Computed values

Formula; Space group; Method; Result
tetragonal In3HgK; #107; r2SCAN; "unscreened plasma energy of free electrons 5.37 eV; least unscreened plasma energy over polarisations 4.79 eV; lowest plasmon 9.87 eV; plasmonic quality −ε1/ε2 at 633 nm 0.05; sunlight absorbed by an opaque piece 37 %; daylight through a 10 nm film 23 %"
Ru2IrGa4; I4/mmm; r2SCAN; "unscreened plasma energy of free electrons 4.50 eV; least unscreened plasma energy over polarisations 3.90 eV; lowest plasmon 20.24 eV; sunlight absorbed by an opaque piece 43 %; daylight through a 10 nm film 17 %; width of hyperbolic range 0.00 eV"
Sr2PdCu6Si; R-3m; r2SCAN; "unscreened plasma energy of free electrons 3.78 eV; least unscreened plasma energy over polarisations 2.72 eV; lowest plasmon 9.64 eV; plasmonic quality −ε1/ε2 at 633 nm 0.53; sunlight absorbed by an opaque piece 39 %; daylight through a 10 nm film 32 %"
orthorhombic Al4PdCa; #63; r2SCAN; "unscreened plasma energy of free electrons 5.34 eV; least unscreened plasma energy over polarisations 3.96 eV; lowest plasmon 14.46 eV; plasmonic quality −ε1/ε2 at 633 nm 0.27; sunlight absorbed by an opaque piece 33 %; daylight through a 10 nm film 20 %"
monoclinic Mo3W2V2; #12; r2SCAN; "unscreened plasma energy of free electrons 6.68 eV; least unscreened plasma energy over polarisations 6.43 eV; lowest plasmon 10.98 eV; plasmonic quality −ε1/ε2 at 633 nm 0.07; sunlight absorbed by an opaque piece 35 %; daylight through a 10 nm film 16 %"
Ta2MnFe3; P63/mmc; r2SCAN; "unscreened plasma energy of free electrons 2.21 eV; least unscreened plasma energy over polarisations 1.63 eV; lowest plasmon 20.55 eV; plasmonic quality −ε1/ε2 at 633 nm 0.00; sunlight absorbed by an opaque piece 37 %; daylight through a 10 nm film 15 %"
orthorhombic Ga4PtLa; #63; r2SCAN; "unscreened plasma energy of free electrons 4.66 eV; least unscreened plasma energy over polarisations 3.68 eV; lowest plasmon 13.79 eV; plasmonic quality −ε1/ε2 at 633 nm 0.27; sunlight absorbed by an opaque piece 35 %; daylight through a 10 nm film 19 %"
Ag3Zn2Al2; P-1; r2SCAN; "unscreened plasma energy of free electrons 7.35 eV; least unscreened plasma energy over polarisations 6.50 eV; lowest plasmon 10.54 eV; plasmonic quality −ε1/ε2 at 633 nm 0.86; sunlight absorbed by an opaque piece 21 %; daylight through a 10 nm film 16 %"
tetragonal AlAu12Cu3; #123; r2SCAN; "unscreened plasma energy of free electrons 6.92 eV; least unscreened plasma energy over polarisations 6.64 eV; plasmonic quality −ε1/ε2 at 633 nm 2.3; sunlight absorbed by an opaque piece 23 %; daylight through a 10 nm film 50 %; width of hyperbolic range 0.00 eV"
monoclinic Zr3Hf2Sc2; #12; r2SCAN; "unscreened plasma energy of free electrons 3.17 eV; least unscreened plasma energy over polarisations 2.55 eV; lowest plasmon 7.33 eV; sunlight absorbed by an opaque piece 41 %; daylight through a 10 nm film 22 %; width of hyperbolic range 0.00 eV"
cubic Ni16Mn6As7; #225; r2SCAN; "unscreened plasma energy of free electrons 2.31 eV; plasmonic quality −ε1/ε2 at 633 nm 0.09; sunlight absorbed by an opaque piece 43 %; daylight through a 10 nm film 29 %; mean interband ε2 from 800 to 2500 nm 45"
cubic GaRhCu2; #216; r2SCAN; "unscreened plasma energy of free electrons 7.05 eV; lowest plasmon 14.44 eV; plasmonic quality −ε1/ε2 at 633 nm 0.57; sunlight absorbed by an opaque piece 33 %; daylight through a 10 nm film 34 %; mean interband ε2 from 800 to 2500 nm 15"
tetragonal Bi4InBa2; #139; r2SCAN+rVV10; "unscreened plasma energy of free electrons 5.45 eV; least unscreened plasma energy over polarisations 1.93 eV; lowest plasmon 10.32 eV; plasmonic quality −ε1/ε2 at 633 nm 0.83; sunlight absorbed by an opaque piece 30 %; daylight through a 10 nm film 39 %"
orthorhombic WTmC2; #62; r2SCAN; "unscreened plasma energy of free electrons 3.37 eV; least unscreened plasma energy over polarisations 2.55 eV; sunlight absorbed by an opaque piece 50 %; daylight through a 10 nm film 26 %; mean interband ε2 from 800 to 2500 nm 25"
NbPd15Zn4; P4/mmm; r2SCAN; "unscreened plasma energy of free electrons 3.56 eV; least unscreened plasma energy over polarisations 2.26 eV; plasmonic quality −ε1/ε2 at 633 nm 0.29; sunlight absorbed by an opaque piece 35 %; daylight through a 10 nm film 20 %; width of hyperbolic range 0.00 eV"
cubic Bi6Rh7Ca4; #229; r2SCAN; "unscreened plasma energy of free electrons 2.60 eV; lowest plasmon 14.02 eV; plasmonic quality −ε1/ε2 at 633 nm 0.28; sunlight absorbed by an opaque piece 42 %; daylight through a 10 nm film 28 %; mean interband ε2 from 800 to 2500 nm 38"